{"formula": "Q³ α-cristobalite SiO2(101) surface (4.9 SiOH nm⁻²)", "case": "band of the bend of OH bonded to two Hf (mixed with the Hf-O stretch of OH bonded to two Hf; the lower in wavenumber of 2 such; one mode per cell) at the reacting site after the step Hf-O-H* + HfCl4 → Hf-O-HfCl3* + HCl (earlier: HfCl4 binds at O-H and loses Cl as HCl, then H2O replaces the grafted group's Cl with OH, releasing HCl (three times)), 1.6 nm² cell", "xc": "GGA-PBEsol", "remark": "not checked against measurements; the product may have lower forms; rough, from few k-points", "infrared intensity per cell, sum of the two in-plane polarizations [km/mol]": 90}
{"formula": "silicon (001) (clean, 2x1 reconstruction)", "case": "band of the bend of SiH bonded to three Si (2 modes per cell) at the reacting site after the step SiH3CH3(g) → SiH2CH3* + H* (at the two atoms of one dimer (bare Si and bare Si)), 2.4 nm² cell", "xc": "rev-vdW-DF2", "remark": "not checked against measurements; the product may have lower forms", "surface-normal component of the infrared intensity per cell [km/mol]": 0.1}